First-principles data

## bare Mo(110), reaction Ru(EtCp)(dmpd) → C14H19Ru* + H* (by C-H scission; Ru(EtCp)(dmpd) = (2,4-dimethylpentadienyl)(ethylcyclopentadienyl)ruthenium), 1.12 nm² cell
r2SCAN+rVV10 results
remark: this method missed its lab check on barriers; a lower path may exist
apparent barrier (transition state vs. separated reactants): -3.24 eV

## amorphous Si40O70 (SiOₓ, x = 1.75), reaction Si-Si + H2O → Si-OH + H-Si of one molecule with one Si-Si bond, at one 2.35 Å bond picked for a low product and as typical, with the attacked Si bonded to 3 O and 1 Si, and the leaving Si to 3 O and 1 Si at angles of 102°, 103° and 132° to the bond
PBE0-D3(BJ) on r2SCAN+rVV10 geometries results
remark: barely checked against measurements; the glass is a bond-switching model; other bonds change too; probably about 0.2 eV too low, to judge by coupled cluster on molecules
TS energy (relative to the isolated molecule and bare glass): 1.99 eV
ΔE‡ relative to the molecule's lowest minimum beside the bond: 2.52 eV

## clean TiN (100) facet, reaction Ru(chd)(CO)3 → Ru(chd)(CO)2* + CO* (Ru(chd)(CO)3 = tricarbonyl(1,3-cyclohexadiene)ruthenium) at a full inhibitor layer of butanal (bound by butanal → C4H7O* + ½ H2; 5.6 per nm²), 1.78 nm² cell
optB88-vdW//r2SCAN+rVV10 results
remark: not checked against measurements; a structure isn't fully relaxed; from a constrained structure, not a true saddle
apparent barrier (transition state vs. separated reactants): 4.57 eV
ETS(inhibited) − ETS(uninhibited), each at its best site: 5.32 eV

## amorphous Si3N4 surface with 4.3 NH2 nm⁻² and 4.3 NH nm⁻², reaction N-H* + HfCp(NMe2)3 → N-Hf(C5H5)(NMe2)2* + HNMe2 (HfCp(NMe2)3 = (cyclopentadienyl)tris(dimethylamido)hafnium) at a full inhibitor layer of CF3COOH (bound by CF3COOH + NH2* → C2O2F3* + NH3; 3.4 per nm²), less one molecule per cell,, 1.16 nm² cell
HSE06-D3(BJ)//r2SCAN+rVV10 results
remark: not checked against measurements; an unconfirmed saddle; its edge-sharing tetrahedra may be unusually reactive; one patch of a glass that a learned potential made; the slab has a lower form
apparent barrier (transition state vs. separated reactants): 0.68 eV
surface reaction barrier starting from the adsorbed state: 1.62 eV
ETS(inhibited) − ETS(uninhibited), each at its best site: 1.28 eV